DFT results

Crystal  Symmetry  Case  Functional  Resistivity at 300 K [μΩ cm]
Hf4AsGaN2  P-6m2  fixed Hf4AuGaN2 cell  GGA-PBEsol  40.9
Ca2CuAl3  R-3m  -  r²SCAN  16.1